Simulation summary

formula; system; functional; remark; result
gaseous GaMe2(OEt); name: ethoxodimethylgallium; PBE0-D3(BJ)//ωB97X-D3(BJ); not checked against measurements; "vertical ionization energy 9.29 eV; adiabatic ionization energy 8.48 eV"
gaseous InMe2(NSi2H6); name: (disilylamido)dimethylindium; CCSD(T)//ωB97X-D3(BJ); not checked against measurements; "vertical ionization energy 9.11 eV; adiabatic ionization energy 8.33 eV; adiabatic electron affinity 0.87 eV; anion vertical detachment energy 1.81 eV"
gaseous AlCl2; name: aluminium dichloride; PBE0-D3(BJ)//ωB97X-D3(BJ); not checked against measurements; "vertical ionization energy 8.90 eV; E(neutral) − E(anion) with both at the neutral equilibrium geometry 1.73 eV; adiabatic electron affinity 2.22 eV; anion vertical detachment energy 2.73 eV"
gaseous Zn(EtCp)2; name: bis(ethylcyclopentadienyl)zinc; PBE0-D3(BJ)//ωB97X-D3(BJ); not checked against measurements; "vertical ionization energy 7.21 eV; adiabatic ionization energy 6.91 eV; AEA (anion rearranges) 0.49 eV; vertical electron detachment energy of the rearranged anion 1.81 eV"
gaseous TaF4(OiPr); name: tetrafluoro(isopropoxo)tantalum; B2GP-PLYP-D3(BJ)//ωB97X-D3(BJ); not checked against measurements; "vertical ionization energy 12.00 eV; adiabatic ionization energy 10.30 eV; adiabatic electron affinity 0.68 eV; anion vertical detachment energy 1.92 eV"
gaseous FeS2; name: iron disulfide; r2SCAN-D4//ωB97X-D3(BJ); "not checked against measurements; a ground state's spin is unsure"; "vertical ionization energy 9.20 eV; ionization energy (adiabatic, cation rearranged) 7.34 eV; E(neutral) − E(anion) with both at the neutral equilibrium geometry 3.30 eV; adiabatic electron affinity 3.70 eV"
gaseous Ag(allyl); name: (allyl)silver; CCSD(T)//ωB97X-D3(BJ); not checked against measurements; "vertical ionization energy 7.71 eV; adiabatic ionization energy 7.23 eV; E(neutral) − E(anion) with both at the neutral equilibrium geometry 0.66 eV; adiabatic electron affinity 0.77 eV; anion vertical detachment energy 0.79 eV"
gaseous TaCl4(acac); name: (acetylacetonato)tetrachlorotantalum; ωB97M-V//ωB97X-D3(BJ); not checked against measurements; "vertical ionization energy 9.60 eV; adiabatic ionization energy 8.94 eV; E(neutral) − E(anion) with both at the neutral equilibrium geometry 1.99 eV; adiabatic electron affinity 2.24 eV; anion vertical detachment energy 2.55 eV"
gaseous RhBr(CO)3; name: bromotricarbonylrhodium; CCSD(T)//ωB97X-D3(BJ); not checked against measurements; "vertical ionization energy 9.23 eV; adiabatic ionization energy 9.02 eV; E(neutral) − E(anion) with both at the neutral equilibrium geometry 1.02 eV; adiabatic electron affinity 1.58 eV; anion vertical detachment energy 2.48 eV"
gaseous AlMe2(OCH2CF3); name: dimethyl(2,2,2-trifluoroethoxo)aluminium; B2GP-PLYP-D3(BJ)//ωB97X-D3(BJ); not checked against measurements; "vertical ionization energy 10.05 eV; ionization energy (adiabatic, cation rearranged) 8.84 eV; adiabatic electron affinity 0.18 eV; anion vertical detachment energy 1.12 eV"
gaseous SH(OiPr); name: hydrido(isopropoxo)sulfur; CCSD(T)//ωB97X-D3(BJ); not checked against measurements; "vertical ionization energy 9.35 eV; adiabatic electron affinity 0.27 eV; anion vertical detachment energy 2.29 eV"
gaseous SnH2(NCMe); name: (acetonitrile)dihydridotin; CCSD(T)//ωB97X-D3(BJ); not checked against measurements; "vertical ionization energy 7.60 eV; adiabatic ionization energy 7.11 eV; electron affinity (adiabatic, anion in loosely held pieces) 1.06 eV; VDE (fragmented anion, loosely held together) 1.60 eV"
gaseous ZrF(OH); name: fluoro(hydroxo)zirconium; r2SCAN-D4//ωB97X-D3(BJ); "not checked against measurements; a ground state's spin is unsure; not a one-electron transition, so may not be a spectrum's first strong band"; vertical ionization energy 6.96 eV
gaseous NHCl; name: chlorohydridonitrogen; ωB97M-V//ωB97X-D3(BJ); not checked against measurements; "vertical ionization energy 10.74 eV; E(neutral) − E(anion) with both at the neutral equilibrium geometry 1.03 eV; adiabatic electron affinity 1.22 eV; anion vertical detachment energy 1.39 eV"
gaseous AlH(NHMe); name: hydrido(methylamido)aluminium; CCSD(T)//ωB97X-D3(BJ); not checked against measurements; "vertical ionization energy 7.59 eV; adiabatic ionization energy 6.75 eV; E(neutral) − E(anion) with both at the neutral equilibrium geometry 0.69 eV; adiabatic electron affinity 1.04 eV; anion vertical detachment energy 1.32 eV"
gaseous IrCl(CO)3; name: tricarbonylchloroiridium; B2GP-PLYP-D3(BJ)//ωB97X-D3(BJ); not checked against measurements; "vertical ionization energy 9.35 eV; adiabatic ionization energy 9.29 eV; E(neutral) − E(anion) with both at the neutral equilibrium geometry 1.27 eV; adiabatic electron affinity 1.56 eV; anion vertical detachment energy 1.75 eV"
gaseous OsF; name: osmium monofluoride; r2SCAN-D4//ωB97X-D3(BJ); "not checked against measurements; includes a large, rough spin-orbit shift"; "vertical ionization energy 8.99 eV; adiabatic ionization energy 8.97 eV; E(neutral) − E(anion) with both at the neutral equilibrium geometry 1.41 eV; adiabatic electron affinity 1.61 eV"
gaseous Mg(OH)(OEt); name: ethoxo(hydroxo)magnesium; ωB97M-V//ωB97X-D3(BJ); not checked against measurements; "vertical ionization energy 9.51 eV; adiabatic ionization energy 9.00 eV; adiabatic electron affinity 0.23 eV; anion vertical detachment energy 0.97 eV"
gaseous ZrCl(OH)2; name: chlorodihydroxozirconium; PBE0-D3(BJ)//ωB97X-D3(BJ); not checked against measurements; "vertical ionization energy 7.10 eV; adiabatic ionization energy 6.85 eV; E(neutral) − E(anion) with both at the neutral equilibrium geometry 0.38 eV; adiabatic electron affinity 0.53 eV; anion vertical detachment energy 0.99 eV"
gaseous WSCl4; name: tetrachlorosulfidotungsten; ωB97M-V//ωB97X-D3(BJ); not checked against measurements; "vertical ionization energy 10.83 eV; adiabatic ionization energy 10.00 eV; E(neutral) − E(anion) with both at the neutral equilibrium geometry 3.40 eV; adiabatic electron affinity 3.62 eV; anion vertical detachment energy 3.80 eV"
gaseous PdOCl; name: chlorooxopalladium; B2GP-PLYP-D3(BJ)//ωB97X-D3(BJ); not checked against measurements; "vertical ionization energy 10.85 eV; adiabatic ionization energy 10.83 eV; E(neutral) − E(anion) with both at the neutral equilibrium geometry 3.58 eV; adiabatic electron affinity 3.64 eV; anion vertical detachment energy 3.77 eV"
gaseous ZrCl2(OH)2; name: dichlorodihydroxozirconium; ωB97M-V//ωB97X-D3(BJ); not checked against measurements; "vertical ionization energy 11.33 eV; adiabatic ionization energy 10.52 eV; adiabatic electron affinity 0.52 eV; anion vertical detachment energy 1.69 eV"
gaseous Rh(acac)3; name: tris(acetylacetonato)rhodium; B2GP-PLYP-D3(BJ)//ωB97X-D3(BJ); not checked against measurements; "vertical ionization energy 7.91 eV; adiabatic ionization energy 7.57 eV; adiabatic electron affinity 0.56 eV; anion vertical detachment energy 2.06 eV"
gaseous InCl2(NSi2H6); name: dichloro(disilylamido)indium; CCSD(T)//ωB97X-D3(BJ); not checked against measurements; "vertical ionization energy 10.00 eV; E(neutral) − E(anion) with both at the neutral equilibrium geometry 0.86 eV; adiabatic electron affinity 2.26 eV; anion vertical detachment energy 3.44 eV"